Within PBEsol + Boltzmann transport with a constant relaxation time, tungsten aluminum boride MAB phase (r2SCAN structure, axes c < a < b) (remark: the same calculation in r2SCAN missed its lab check on Hall coefficients for a constant mean free path; a component's sign depends on the scattering that is assumed; so anisotropic that a polycrystal's value can lie far from the mean) is found to have an ordinary weak-field Hall coefficient at 295 K (negative if electron-like) (field along a) of -8.91 ×10⁻¹⁰ m³/C, an ordinary weak-field Hall coefficient at 295 K (negative if electron-like) (field along b) of -2.71 ×10⁻¹⁰ m³/C, an ordinary weak-field Hall coefficient at 295 K (negative if electron-like) (field along c) of -6.47 ×10⁻¹⁰ m³/C and an ordinary weak-field Hall coefficient at 295 K (negative if electron-like) (averaged over directions) of -6.03 ×10⁻¹⁰ m³/C.

Within r²SCAN + Boltzmann transport with a constant mean free path, copper germanium sulfide (Cu$_2$GeS$_3$) in Imm2 (r2SCAN structure, axes a < c < b) (remark: this method missed its lab check; its Fermi surface is small, so slight doping could change this greatly; it has a gap, or nearly one, in some functional, so may be no metal; a component's sign depends on the scattering that is assumed; so anisotropic that a polycrystal's value can lie far from the mean) is found to have an ordinary weak-field Hall coefficient at 295 K (negative if electron-like) (field along a) of -1240 ×10⁻¹⁰ m³/C, an ordinary weak-field Hall coefficient at 295 K (negative if electron-like) (field along b) of 369 ×10⁻¹⁰ m³/C, an ordinary weak-field Hall coefficient at 295 K (negative if electron-like) (field along c) of -1090 ×10⁻¹⁰ m³/C and an ordinary weak-field Hall coefficient at 295 K (negative if electron-like) (averaged over directions) of -656 ×10⁻¹⁰ m³/C.

ThCr2Si2-type BaRh$_2$As$_2$ (r2SCAN structure) was studied in HSE06 + Boltzmann transport with a constant mean free path (remark: the same calculation in r2SCAN missed its lab check; the mean Hall coefficient's sign depends on the scattering that is assumed), where its ordinary weak-field Hall coefficient at 295 K (negative if electron-like) (field along a) equals 0.321 ×10⁻¹⁰ m³/C, its ordinary weak-field Hall coefficient at 295 K (negative if electron-like) (field along c) equals 0.616 ×10⁻¹⁰ m³/C and its ordinary weak-field Hall coefficient at 295 K (negative if electron-like) (averaged over directions) equals 0.419 ×10⁻¹⁰ m³/C.

Within LAK + Boltzmann transport with a constant relaxation time, BaCu$_2$Sb$_2$ in P4/nmm (r2SCAN structure) (remark: the same calculation in r2SCAN missed its lab check on Hall coefficients for a constant mean free path; so anisotropic that a polycrystal's value can lie far from the mean) is found to have an ordinary weak-field Hall coefficient at 295 K (negative if electron-like) (field along a) of 5.94 ×10⁻¹⁰ m³/C, an ordinary weak-field Hall coefficient at 295 K (negative if electron-like) (field along c) of 1.67 ×10⁻¹⁰ m³/C and an ordinary weak-field Hall coefficient at 295 K (negative if electron-like) (averaged over directions) of 4.52 ×10⁻¹⁰ m³/C.

Within HSE06 + Boltzmann transport with a constant mean free path, CrB-type vanadium monoboride (r2SCAN structure, axes c < a < b) (remark: the same calculation in r2SCAN missed its lab check) is found to have an ordinary weak-field Hall coefficient at 295 K (negative if electron-like) (field along a) of -7.04 ×10⁻¹⁰ m³/C, an ordinary weak-field Hall coefficient at 295 K (negative if electron-like) (field along b) of -3.92 ×10⁻¹⁰ m³/C, an ordinary weak-field Hall coefficient at 295 K (negative if electron-like) (field along c) of -10.9 ×10⁻¹⁰ m³/C and an ordinary weak-field Hall coefficient at 295 K (negative if electron-like) (averaged over directions) of -7.27 ×10⁻¹⁰ m³/C.

copper ditelluride (CuTe$_2$) in Pa$\bar{3}$ (r2SCAN structure) was studied in LAK + Boltzmann transport with a constant relaxation time (remark: the same calculation in r2SCAN missed its lab check on Hall coefficients for a constant mean free path), where its ordinary weak-field Hall coefficient at 295 K (negative if electron-like) equals 1.85 ×10⁻¹⁰ m³/C.

Cu$_4$Al in P2$_1$3 (r2SCAN structure) was studied in r²SCAN + Boltzmann transport with a constant relaxation time (remark: this method missed its lab check on Hall coefficients for a constant mean free path; the mean Hall coefficient's sign depends on the scattering that is assumed), where its ordinary weak-field Hall coefficient at 295 K (negative if electron-like) equals -1.32 ×10⁻¹⁰ m³/C.

Within HSE06 + Boltzmann transport with a constant relaxation time, C15 YPt$_2$ (r2SCAN structure) (remark: the same calculation in r2SCAN missed its lab check on Hall coefficients for a constant mean free path) is found to have an ordinary weak-field Hall coefficient at 295 K (negative if electron-like) of 7.27 ×10⁻¹⁰ m³/C.

YCBr in C2/m (r2SCAN structure, axes b < a < c) was studied in PBEsol + Boltzmann transport with a constant mean free path (remark: the same calculation in r2SCAN missed its lab check; without dispersion, so weakly bound layers or chains may lie too far apart; so anisotropic that a polycrystal's value can lie far from the mean; numerically unsure, as it hardly conducts in one direction), where its ordinary weak-field Hall coefficient at 295 K (negative if electron-like) (averaged over directions) equals 3.42 ×10⁻¹⁰ m³/C.

LuAuAl in P$\bar{6}$2m (r2SCAN structure) was studied in r²SCAN + spin-orbit coupling + Boltzmann transport with a constant relaxation time (remark: the same calculation in r2SCAN missed its lab check on Hall coefficients for a constant mean free path; so anisotropic that a polycrystal's value can lie far from the mean), where its ordinary weak-field Hall coefficient at 295 K (negative if electron-like) (field along a) equals 3.41 ×10⁻¹⁰ m³/C, its ordinary weak-field Hall coefficient at 295 K (negative if electron-like) (field along c) equals 15.4 ×10⁻¹⁰ m³/C and its ordinary weak-field Hall coefficient at 295 K (negative if electron-like) (averaged over directions) equals 7.40 ×10⁻¹⁰ m³/C.

LuPdGa$_2$ in Cmcm (r2SCAN structure, axes a < c < b) was studied in HSE06 + Boltzmann transport with a constant relaxation time (remark: the same calculation in r2SCAN missed its lab check on Hall coefficients for a constant mean free path), where its ordinary weak-field Hall coefficient at 295 K (negative if electron-like) (field along a) equals 2.73 ×10⁻¹⁰ m³/C, its ordinary weak-field Hall coefficient at 295 K (negative if electron-like) (field along b) equals 4.99 ×10⁻¹⁰ m³/C, its ordinary weak-field Hall coefficient at 295 K (negative if electron-like) (field along c) equals 3.94 ×10⁻¹⁰ m³/C and its ordinary weak-field Hall coefficient at 295 K (negative if electron-like) (averaged over directions) equals 3.89 ×10⁻¹⁰ m³/C.

Within r²SCAN + Boltzmann transport with a constant relaxation time, dicalcium nitride (Ca$_2$N) in R$\bar{3}$m (r2SCAN structure) (remark: this method missed its lab check on Hall coefficients for a constant mean free path; without dispersion, so weakly bound layers or chains may lie too far apart; so anisotropic that a polycrystal's value can lie far from the mean) is found to have an ordinary weak-field Hall coefficient at 295 K (negative if electron-like) (field along a) of -8.11 ×10⁻¹⁰ m³/C, an ordinary weak-field Hall coefficient at 295 K (negative if electron-like) (field along c) of -4.60 ×10⁻¹⁰ m³/C and an ordinary weak-field Hall coefficient at 295 K (negative if electron-like) (averaged over directions) of -6.94 ×10⁻¹⁰ m³/C.

Within r²SCAN + spin-orbit coupling + Boltzmann transport with a constant relaxation time, NbNiGe in Pnma (r2SCAN structure, axes b < a < c) (remark: the same calculation in r2SCAN missed its lab check on Hall coefficients for a constant mean free path; so anisotropic that a polycrystal's value can lie far from the mean) is found to have an ordinary weak-field Hall coefficient at 295 K (negative if electron-like) (field along a) of -1.86 ×10⁻¹⁰ m³/C, an ordinary weak-field Hall coefficient at 295 K (negative if electron-like) (field along b) of 0.673 ×10⁻¹⁰ m³/C, an ordinary weak-field Hall coefficient at 295 K (negative if electron-like) (field along c) of -4.06 ×10⁻¹⁰ m³/C and an ordinary weak-field Hall coefficient at 295 K (negative if electron-like) (averaged over directions) of -1.75 ×10⁻¹⁰ m³/C.

yttrium tetraboride (YB$_4$) in P4/mbm (r2SCAN structure) was studied in PBEsol + Boltzmann transport with a constant relaxation time (remark: the same calculation in r2SCAN missed its lab check on Hall coefficients for a constant mean free path; so anisotropic that a polycrystal's value can lie far from the mean), where its ordinary weak-field Hall coefficient at 295 K (negative if electron-like) (field along a) equals -4.43 ×10⁻¹⁰ m³/C, its ordinary weak-field Hall coefficient at 295 K (negative if electron-like) (field along c) equals -20.5 ×10⁻¹⁰ m³/C and its ordinary weak-field Hall coefficient at 295 K (negative if electron-like) (averaged over directions) equals -9.81 ×10⁻¹⁰ m³/C.

SrPtAs in P63/mmc (r2SCAN structure) was studied in LAK + Boltzmann transport with a constant mean free path (remark: the same calculation in r2SCAN missed its lab check; so anisotropic that a polycrystal's value can lie far from the mean), where its ordinary weak-field Hall coefficient at 295 K (negative if electron-like) (field along a) equals 5.58 ×10⁻¹⁰ m³/C, its ordinary weak-field Hall coefficient at 295 K (negative if electron-like) (field along c) equals 5.10 ×10⁻¹⁰ m³/C and its ordinary weak-field Hall coefficient at 295 K (negative if electron-like) (averaged over directions) equals 5.42 ×10⁻¹⁰ m³/C.

Li4RhH5 in I4/mmm (r2SCAN structure) was studied in r²SCAN + spin-orbit coupling + Boltzmann transport with a constant relaxation time (remark: the same calculation in r2SCAN missed its lab check on Hall coefficients for a constant mean free path), where its ordinary weak-field Hall coefficient at 295 K (negative if electron-like) (field along a) equals -0.559 ×10⁻¹⁰ m³/C, its ordinary weak-field Hall coefficient at 295 K (negative if electron-like) (field along c) equals -5.36 ×10⁻¹⁰ m³/C and its ordinary weak-field Hall coefficient at 295 K (negative if electron-like) (averaged over directions) equals -2.16 ×10⁻¹⁰ m³/C.

Lu$_4$Rh$_7$Ge$_6$ in Im$\bar{3}$m (r2SCAN structure) was studied in r²SCAN + spin-orbit coupling + Boltzmann transport with a constant relaxation time (remark: the same calculation in r2SCAN missed its lab check on Hall coefficients for a constant mean free path; the mean Hall coefficient's sign depends on the scattering that is assumed), where its ordinary weak-field Hall coefficient at 295 K (negative if electron-like) equals -1.29 ×10⁻¹⁰ m³/C.

Nb$_5$GaSn$_2$ in I4/mcm (r2SCAN structure) was studied in LAK + Boltzmann transport with a constant relaxation time (remark: the same calculation in r2SCAN missed its lab check on Hall coefficients for a constant mean free path), where its ordinary weak-field Hall coefficient at 295 K (negative if electron-like) (field along a) equals 3.06 ×10⁻¹⁰ m³/C, its ordinary weak-field Hall coefficient at 295 K (negative if electron-like) (field along c) equals -17.3 ×10⁻¹⁰ m³/C and its ordinary weak-field Hall coefficient at 295 K (negative if electron-like) (averaged over directions) equals -3.74 ×10⁻¹⁰ m³/C.

Within PBEsol + Boltzmann transport with a constant relaxation time, Sc$_3$RhC$_4$ in Immm (r2SCAN structure, axes a < b < c) (remark: the same calculation in r2SCAN missed its lab check on Hall coefficients for a constant mean free path; the lattice has imaginary phonons at 295 K in one or more functionals; a component's sign depends on the scattering that is assumed; so anisotropic that a polycrystal's value can lie far from the mean) is found to have an ordinary weak-field Hall coefficient at 295 K (negative if electron-like) (field along a) of 1.96 ×10⁻¹⁰ m³/C, an ordinary weak-field Hall coefficient at 295 K (negative if electron-like) (field along b) of 3.04 ×10⁻¹⁰ m³/C, an ordinary weak-field Hall coefficient at 295 K (negative if electron-like) (field along c) of 2.77 ×10⁻¹⁰ m³/C and an ordinary weak-field Hall coefficient at 295 K (negative if electron-like) (averaged over directions) of 2.59 ×10⁻¹⁰ m³/C.

Ti2ReB2 in P4/mbm (r2SCAN structure) was studied in LAK + Boltzmann transport with a constant mean free path (remark: the same calculation in r2SCAN missed its lab check; a component's sign depends on the scattering that is assumed; so anisotropic that a polycrystal's value can lie far from the mean), where its ordinary weak-field Hall coefficient at 295 K (negative if electron-like) (field along a) equals -0.072 ×10⁻¹⁰ m³/C, its ordinary weak-field Hall coefficient at 295 K (negative if electron-like) (field along c) equals 4.59 ×10⁻¹⁰ m³/C and its ordinary weak-field Hall coefficient at 295 K (negative if electron-like) (averaged over directions) equals 1.48 ×10⁻¹⁰ m³/C.

D024 TiPd3 in P63/mmc (r2SCAN structure) was studied in LAK + Boltzmann transport with a constant mean free path (remark: the same calculation in r2SCAN missed its lab check), where its ordinary weak-field Hall coefficient at 295 K (negative if electron-like) (field along a) equals 1.04 ×10⁻¹⁰ m³/C, its ordinary weak-field Hall coefficient at 295 K (negative if electron-like) (field along c) equals 17.2 ×10⁻¹⁰ m³/C and its ordinary weak-field Hall coefficient at 295 K (negative if electron-like) (averaged over directions) equals 6.42 ×10⁻¹⁰ m³/C.

Within PBEsol + Boltzmann transport with a constant relaxation time, LiB in P63/mmc (r2SCAN structure) (remark: the same calculation in r2SCAN missed its lab check on Hall coefficients for a constant mean free path; the lattice has imaginary phonons at 295 K in one or more functionals; the mean Hall coefficient's sign depends on the scattering that is assumed; so anisotropic that a polycrystal's value can lie far from the mean) is found to have an ordinary weak-field Hall coefficient at 295 K (negative if electron-like) (field along a) of 0.801 ×10⁻¹⁰ m³/C, an ordinary weak-field Hall coefficient at 295 K (negative if electron-like) (field along c) of 7.15 ×10⁻¹⁰ m³/C and an ordinary weak-field Hall coefficient at 295 K (negative if electron-like) (averaged over directions) of 2.92 ×10⁻¹⁰ m³/C.

LiSn in P2/m (r2SCAN structure, axes b < a < c) was studied in HSE06 + Boltzmann transport with a constant relaxation time (remark: the same calculation in r2SCAN missed its lab check on Hall coefficients for a constant mean free path; so anisotropic that a polycrystal's value can lie far from the mean), where its ordinary weak-field Hall coefficient at 295 K (negative if electron-like) (averaged over directions) equals 0.649 ×10⁻¹⁰ m³/C.

Within HSE06 + Boltzmann transport with a constant relaxation time, Lu$_2$Au in Pnma (r2SCAN structure, axes b < a < c) (remark: the same calculation in r2SCAN missed its lab check on Hall coefficients for a constant mean free path; the mean Hall coefficient's sign depends on the scattering that is assumed) is found to have an ordinary weak-field Hall coefficient at 295 K (negative if electron-like) (field along a) of 12.4 ×10⁻¹⁰ m³/C, an ordinary weak-field Hall coefficient at 295 K (negative if electron-like) (field along b) of -27.7 ×10⁻¹⁰ m³/C, an ordinary weak-field Hall coefficient at 295 K (negative if electron-like) (field along c) of 7.29 ×10⁻¹⁰ m³/C and an ordinary weak-field Hall coefficient at 295 K (negative if electron-like) (averaged over directions) of -2.65 ×10⁻¹⁰ m³/C.

Within r²SCAN + Boltzmann transport with a constant mean free path, Pd$_3$Bi in Pmma (r2SCAN structure, axes c < b < a) (remark: this method missed its lab check; a component's sign depends on the scattering that is assumed) is found to have an ordinary weak-field Hall coefficient at 295 K (negative if electron-like) (field along a) of -0.702 ×10⁻¹⁰ m³/C, an ordinary weak-field Hall coefficient at 295 K (negative if electron-like) (field along b) of -4.33 ×10⁻¹⁰ m³/C, an ordinary weak-field Hall coefficient at 295 K (negative if electron-like) (field along c) of -2.12 ×10⁻¹⁰ m³/C and an ordinary weak-field Hall coefficient at 295 K (negative if electron-like) (averaged over directions) of -2.38 ×10⁻¹⁰ m³/C.

Within r²SCAN + Boltzmann transport with a constant mean free path, Nb5Se4 in I4/m (r2SCAN structure) (remark: this method missed its lab check) is found to have an ordinary weak-field Hall coefficient at 295 K (negative if electron-like) (field along a) of -1.86 ×10⁻¹⁰ m³/C, an ordinary weak-field Hall coefficient at 295 K (negative if electron-like) (field along c) of -6.27 ×10⁻¹⁰ m³/C and an ordinary weak-field Hall coefficient at 295 K (negative if electron-like) (averaged over directions) of -3.33 ×10⁻¹⁰ m³/C.

Within r²SCAN + spin-orbit coupling + Boltzmann transport with a constant mean free path, LuNiBC in P4/nmm (r2SCAN structure) (remark: the same calculation in r2SCAN missed its lab check; a component's sign depends on the scattering that is assumed) is found to have an ordinary weak-field Hall coefficient at 295 K (negative if electron-like) (field along a) of -7.01 ×10⁻¹⁰ m³/C, an ordinary weak-field Hall coefficient at 295 K (negative if electron-like) (field along c) of 2.56 ×10⁻¹⁰ m³/C and an ordinary weak-field Hall coefficient at 295 K (negative if electron-like) (averaged over directions) of -3.82 ×10⁻¹⁰ m³/C.

Within HSE06 + Boltzmann transport with a constant relaxation time, Nb$_2$CS MAX phase (r2SCAN structure) (remark: the same calculation in r2SCAN missed its lab check on Hall coefficients for a constant mean free path; a component's sign depends on the scattering that is assumed; so anisotropic that a polycrystal's value can lie far from the mean) is found to have an ordinary weak-field Hall coefficient at 295 K (negative if electron-like) (field along a) of 0.350 ×10⁻¹⁰ m³/C, an ordinary weak-field Hall coefficient at 295 K (negative if electron-like) (field along c) of 1.34 ×10⁻¹⁰ m³/C and an ordinary weak-field Hall coefficient at 295 K (negative if electron-like) (averaged over directions) of 0.682 ×10⁻¹⁰ m³/C.

Within LAK + Boltzmann transport with a constant relaxation time, Ba$_5$Al$_5$Pb in P$\bar{6}$m2 (r2SCAN structure) (remark: the same calculation in r2SCAN missed its lab check on Hall coefficients for a constant mean free path) is found to have an ordinary weak-field Hall coefficient at 295 K (negative if electron-like) (field along a) of 9.85 ×10⁻¹⁰ m³/C, an ordinary weak-field Hall coefficient at 295 K (negative if electron-like) (field along c) of -13.4 ×10⁻¹⁰ m³/C and an ordinary weak-field Hall coefficient at 295 K (negative if electron-like) (averaged over directions) of 2.10 ×10⁻¹⁰ m³/C.

A15 Mo$_3$Pt (r2SCAN structure) was studied in r²SCAN + Boltzmann transport with a constant mean free path (remark: this method missed its lab check; the lattice has imaginary phonons at 295 K in one or more functionals; the bands' parts of the mean Hall coefficient nearly cancel, so unequal scattering could change even its sign), where its ordinary weak-field Hall coefficient at 295 K (negative if electron-like) equals -0.456 ×10⁻¹⁰ m³/C.

beta-brass (CuZn) (r2SCAN structure) was studied in r²SCAN + Boltzmann transport with a constant relaxation time (remark: this method missed its lab check on Hall coefficients for a constant mean free path), where its ordinary weak-field Hall coefficient at 295 K (negative if electron-like) equals 0.126 ×10⁻¹⁰ m³/C.

Within HSE06 + Boltzmann transport with a constant mean free path, LaIrIn$_2$ in Cmcm (r2SCAN structure, axes a < c < b) (remark: the same calculation in r2SCAN missed its lab check; the mean Hall coefficient's sign depends on the scattering that is assumed) is found to have an ordinary weak-field Hall coefficient at 295 K (negative if electron-like) (field along a) of -5.52 ×10⁻¹⁰ m³/C, an ordinary weak-field Hall coefficient at 295 K (negative if electron-like) (field along b) of 1.35 ×10⁻¹⁰ m³/C, an ordinary weak-field Hall coefficient at 295 K (negative if electron-like) (field along c) of -1.99 ×10⁻¹⁰ m³/C and an ordinary weak-field Hall coefficient at 295 K (negative if electron-like) (averaged over directions) of -2.05 ×10⁻¹⁰ m³/C.